DFT results

With transition-state theory on HSE06-D3(BJ)//r2SCAN+rVV10, we obtain for the reaction O-Si(OH)(OEt)2* + H2O → O-Si(OH)2(OEt)* + EtOH (co-reactant's ligand exchange; following O-H* + Si(OEt)4 → O-Si(OEt)3* + EtOH and then O-Si(OEt)3* + H2O → O-Si(OH)(OEt)2* + EtOH; the grafted Si is bonded to one O of the surface) on α-cristobalite SiO$_2$(101) slab with 4.9 single Si–OH groups per square nanometer of surface (computational cell spanning 1.63 nm^2) (remark: r2SCAN+rVV10 missed its lab check on barriers; a higher saddle may lie on the way) a log10 reaction rate (s⁻¹ per free site, from the gas, 1 Torr, 100 °C) of -6.6, a log10 reaction rate (s⁻¹ per free site, from the gas, 1 Torr, 200 °C) of -5.0, a log10 reaction rate (s⁻¹ per free site, from the gas, 1 Torr, 300 °C) of -4.0, a log10 reaction rate (s⁻¹ per free site, from the gas, 1 Torr, 400 °C) of -3.3, a log10(k$_f$/s⁻¹) at 100 °C starting from the adsorbed pre-reaction complex of -4.8 and a log10(k$_f$/s⁻¹) at 200 °C starting from the adsorbed pre-reaction complex of -1.3.

Calculations on the etch step (*Ge)(*GeH)2Ge• + CH2F2(g) → (*Ge)(*GeH)2GeF + CH2F(g) (the dangling bond taking F from CH2F2) on slab of Ge(110) whose top-layer atoms are each capped with one H (lateral cell size: 1.36 nm²) with transition-state theory on HSE06-D3(BJ)//r2SCAN+rVV10 with a ωB97M-V cluster correction (remark: r2SCAN+rVV10 missed its lab check on barriers; semilocal DFT tends to lower or remove radicals' barriers) yield a log10 reaction rate (s⁻¹ per free site, from gas, 1 Torr, 25 °C) of -21.2, a log10 reaction rate (s⁻¹ per free site, from gas, 1 Torr, 250 °C) of -10.8, a log10 reaction rate (s⁻¹ per free site, from gas, 1 Torr, 600 °C) of -4.9 and a log₁₀[k(25 °C)/s⁻¹] for reaction from the adsorbed complex of -13.1.

With transition-state theory on RPBE//r2SCAN+rVV10, we obtain for the reaction SiH2I2(g) → SiH2I* + I* (dissociative adsorption; SiH2I goes to the Si rest atom and I to the Si adatom) at an adatom and the nearest rest atom (bare Si and bare Si) on clean Si(111)-(2×2) adatom reconstruction (1.54 nm² simulation cell) (remark: r2SCAN+rVV10 missed its lab check on barriers) a base-10 logarithm of the per-site rate (s⁻¹, per free site) of barrier crossing from the gas at 1 Torr and 400 °C of -2.5, a base-10 logarithm of the per-site rate (s⁻¹, per free site) of barrier crossing from the gas at 1 Torr and 600 °C of -1.8, a base-10 logarithm of the per-site rate (s⁻¹, per free site) of barrier crossing from the gas at 1 Torr and 800 °C of -1.3 and a base-10 logarithm of the per-site rate (s⁻¹, per free site) of barrier crossing from the gas at 1 Torr and 1000 °C of -0.9.

Calculations on the etch step (*Ge)2SiCl2 + Cl2(g) → (*Ge)SiCl3 + *GeCl (Cl2 breaking the Si-Ge back bond; once the site has reacted with 1 Cl2) on Cl-covered Si$_{0.5}$Ge$_{0.5}$(100) surface (2×1, 1 Cl on each dimer atom) (fourfold-coordinated Si, initially 2.03/2.09 Å from its Cl neighbors and 2.37/2.43 Å from its Ge neighbors, 2.43 Å bond dissociates, 1.22 nm² simulation cell) with transition-state theory on r2SCAN+rVV10 (remark: this method missed its lab check on barriers; a lower path may exist; includes the strain of a crowded layer; one random arrangement of the alloy) yield a log10 reaction rate (s⁻¹ per free site, from gas, 1 Torr, 25 °C) of -3.1, a log10 reaction rate (s⁻¹ per free site, from gas, 1 Torr, 250 °C) of -0.8, a log10 reaction rate (s⁻¹ per free site, from gas, 1 Torr, 600 °C) of 0.5, a log₁₀[k(25 °C)/s⁻¹] for reaction from the adsorbed complex of 3.4 and a log₁₀[k(250 °C)/s⁻¹] for reaction from the adsorbed complex of 7.0.